Simulation summary

According to LAK on r2SCAN geometries, an O atom (bonded to 4 Zn; 3.41 Å from the defect) at interstitial H (charge +1; as a hydroxyl; nearest metals Zn at 2.4 Å, In at 2.5 Å, Zn at 2.6 Å, In at 2.6 Å and In at 2.7 Å) in indium zinc oxide (amorphous, 1 In per 1 Zn) (remark: such values missed their lab check; a learned potential made the glass) has a quadrupole coupling C_Q of ¹⁷O of 2.47 MHz.
According to PBEsol (partly with r2SCAN force constants) + T-matrix and Boltzmann transport, iron at the gallium position (FeGa) in gallium nitride GaN (q = +1, S = 4/2, without phonon–carrier scattering, orientational average) (remark: the same calculation in r2SCAN missed its lab check on dopants that give free carriers; the defect's scattering is probably a little low; leaves out scattering by the defect's spin or reorientation; from a small supercell, whose images affect the defect strongly; sensitive to a small gap between the defect's levels) has a threshold defect concentration (lowering the lattice thermal conductivity at 300 K by 10%) of 8.3e+18 cm⁻³ and a threshold defect concentration (lowering the lattice thermal conductivity at 300 K by 50%) of 9.7e+19 cm⁻³.